| Compound | System | Functional | Remark | Result |
|---|---|---|---|---|
| N dangling bond (backed by two Si) with O in place of the N near the interface of Si2N2O on Si(001) | z = 4.6 Å into amorphous Si2N2O, with z = 0 at interface 1 | hybrid DFT (HSE06) | one site in one model | net spin moment (charge state 0) 0.00 μB; length of the O atom's shortest bond, to Si (charge state 0) 1.654 Å; intrinsic atomic orbital (IAO) charge of the O atom (charge state 0) -0.89 e |
| near-interface V_O–H complex for SiO2 on Si0.75Ge0.25(001) pseudomorphically strained to Si | z = 0.4 Å into amorphous SiO2, with z = 0 at interface 1 | hybrid DFT (HSE06) | one site in one model; its rebonding leaves an atom further out short of a bond | net spin moment (charge state -1) 0.00 μB; length of the H atom's shortest bond, to Si (charge state -1) 1.475 Å; intrinsic atomic orbital (IAO) charge of the H atom (charge state -1) -0.13 e |
| O vacancy with 2 added H atoms near the monoclinic HfO2(001)/amorphous SiO2 interface | 2.5 Å inside the m-HfO2 layer, measured from interface 1 | hybrid DFT (HSE06) | one site in one model | net spin moment (charge state +2) 0.00 μB |
| an As vacancy near the interface of pseudomorphic Al0.25Ga0.75As on GaAs(001) | 6.4 Å into the GaAs from interface 1, at a site bonded to 4 Ga | hybrid DFT (HSE06) | one site in one model | net spin moment (charge state +2) 1 μB; shortest distance across the vacancy, Ga-Ga (charge state +2) 4.23 Å; largest Hirshfeld spin of one atom, on Ga (charge state +2) 0.21 μB |
| an N vacancy with added H near the interface of SiO2 on the polar faces of GaN | 5.9 Å into the GaN from interface 2, the N face, (000-1), of GaN against SiO2 | hybrid DFT (HSE06) | one site in one model; the passivant doesn't stay bonded at the defect | net spin moment (charge state +2) 0.00 μB; intrinsic atomic orbital (IAO) charge of the H atom (charge state +2) -0.17 e |
| O_i point defect near the interface of a-HfO2 on a-InGa3Zn2O8 | 1.1 Å into amorphous InGa3Zn2O8 from interface 1, bonded to 1 Hf + 1 O at charge +2 and to 1 Ga + 1 Hf + 1 In at charge -2 | hybrid DFT (HSE06) | one site in one model | net spin moment (charge state +2) 2 μB; length of the O atom's shortest bond, to O (charge state +2) 1.190 Å; intrinsic atomic orbital (IAO) charge of the O atom (charge state +2) 0.08 e; largest Hirshfeld spin of one atom, on O (charge state +2) 0.95 μB |
| C substituting for Si close to the interface of SiO2 with the polar 4H-SiC surfaces | SiO2/4H-SiC interface #1 (Si-face, (0001)), 2.1 Å on the amorphous SiO2 side, bonded to 4 O | hybrid DFT (HSE06) | one site in one model | net spin moment (charge state 0) 0.00 μB; length of the C atom's shortest bond, to O (charge state 0) 1.198 Å; intrinsic atomic orbital (IAO) charge of the C atom (charge state 0) 0.74 e |
| single N atom + free-standing monolayer h-BN with a 6-atom, one-ring pore and 6 rim atoms each terminated by one H | atom at the site where it lands | r²SCAN+rVV10 | - | net spin moment 1 μB |
| O vacancy with added 2 H near the interface of SiO2 on Si(001) (model 3) | z = 5.6 Å into amorphous SiO2, with z = 0 at interface 1 | hybrid DFT (HSE06) | one site in one model | net spin moment (charge state 0) 0.00 μB |
| In vacancy near the Al2O3/InP(001) interface with In termination | interface 1 (Al2O3 on the upper cation-terminated (001) face of InP), 0.2 Å into InP, bonded to 3 O + 2 P | hybrid DFT (HSE06) | one site in one model | net spin moment (charge state 0) 1 μB; shortest distance across the vacancy, O-P (charge state 0) 1.64 Å; largest Hirshfeld spin of one atom, on P (charge state 0) 0.68 μB |
| Mo on W's site in free-standing monolayer WSe2 (2H) under 4% biaxial tension | - | hybrid DFT (HSE06) | such sites, shapes and spins missed their lab check | net spin moment (charge 0) 0.0 μB; distance from the Mo atom to its nearest neighbour, Se (charge 0) 2.55 Å; Bader charge of the Mo atom (charge 0) 1.06 e |
| Se vacancy with added 2 F near the interface of amorphous Al2O3 on monolayer WSe2 | z = 1.6 Å into the WSe2 monolayer, with z = 0 at interface 1 | HSE06+D3(BJ) | one site in one model; the passivant doesn't stay bonded at the defect | net spin moment (charge state -3) 1 μB; largest Hirshfeld spin of one atom, on W (charge state -3) 0.62 μB |
| H_i in the interfacial region of Al2O3 on Si(001) | 0.8 Å on the a-Al2O3 side of interface 2, the lower (001) face of Si, +1 state bonded to 1 O, -1 state bonded to 1 Si | hybrid DFT (HSE06) | one site in one model | net spin moment (charge state +1) 0.00 μB; length of the H atom's shortest bond, to O (charge state +1) 0.999 Å; intrinsic atomic orbital (IAO) charge of the H atom (charge state +1) 0.40 e |
| O_i point defect near the interface of a-Al2O3 on a-InGa3Zn2O8 | site in a-InGa3Zn2O8 at 0.2 Å from interface no. 1, bound to 1 O in the +2 state and to 2 Ga plus 2 Zn in the -2 state | hybrid DFT (HSE06) | one site in one model | net spin moment (charge state +1) 1 μB; length of the O atom's shortest bond, to O (charge state +1) 1.296 Å; intrinsic atomic orbital (IAO) charge of the O atom (charge state +1) -0.25 e; largest Hirshfeld spin of one atom, on O (charge state +1) 0.46 μB |
| arsenic vacancy with added hydrogen near the interface of pseudomorphic In0.5Ga0.5As on InP(001) | in the In0.5Ga0.5As, 0.8 Å away from interface 1 | hybrid DFT (HSE06) | one site in one model | net spin moment (charge state -1) 1 μB; length of the H atom's shortest bond, to Ga (charge state -1) 1.587 Å; intrinsic atomic orbital (IAO) charge of the H atom (charge state -1) -0.12 e; largest Hirshfeld spin of one atom, on In (charge state -1) 0.28 μB |
| Mg substituting for Ga, with H added, near the a-HfO2/a-InGaZnO4 interface | z = 3.1 Å into amorphous InGaZnO4, with z = 0 at interface 1 | hybrid DFT (HSE06) | one site in one model | net spin moment (charge state 0) 0.00 μB |